Calculations on TaCl5 on GaN(0001) terminated by a 3:1 mix of OH and H2O on the top Ga atoms (molecular adsorption, coverage 0.95 nm⁻²) with r2SCAN+rVV10 (remark: the slab has an unscreened polarization field; the surface is metastable, as it has a lower form; a bond of the surface opens) yield a shortest Ta(adsorbate)-O(surface) bond length of 1.90 Å, a shortest H···Cl hydrogen-bond distance (surface O-H donor) of 1.95 Å and a maximum change in Ta–Cl bond length upon adsorption of 0.180 Å.